compound & symmetry & theory & remark & excess enthalpy over a mechanical mixture of Fm3̄m PaO₂ and Fm3̄m PaS₂ [meV per atom] \\
\hline
Pa₂SO₃ & Pn3̄m, cubic & MACE-MPA-0 (machine-learned potential) & doubtful: the cell and its end members may not have kept one structure & 371.7 \\